Simulation summary

rev-vdW-DF2 predicts that the reaction TaNF2* → TaNF* + F* on N-terminated ε-TaN(10-11) has a Ta-F bond length in the transition state (breaking bond) of 3.03 Å, an imaginary frequency of the transition state (magnitude, rigid slab) of 74 cm^-1, a q_Bader(ads) at the TS of -0.58 e and a zero-point energy correction to the forward activation energy of -0.02 eV.
rev-vdW-DF2 predicts that TaF* + * → Ta* + F* on Al-terminated Al3Ta(110), with * a surface site has a Ta-F bond length in the transition state (breaking bond) of 3.05 Å, an imaginary frequency of the transition state (magnitude, rigid slab) of 148 cm^-1, a q_Bader(ads) at the TS of -1.37 e and a zero-point energy correction to the forward activation energy of -0.02 eV.